Simulation summary

crystal	symmetry	system	method	result
N3 Ru1 Ta2	P-62m	-	PBEsol+DMFT	max. long-lived d moment (PM state) 0.260 Bohr magnetons; maximum short-time (τ = 0) d-shell moment 1.551 Bohr magnetons; quasiparticle mass enhancement 1.215
Pt1 S2	Pbca	isolated sheet, thickness of 4 layers	DFT-LDA	electron affinity (EA) 4.40 eV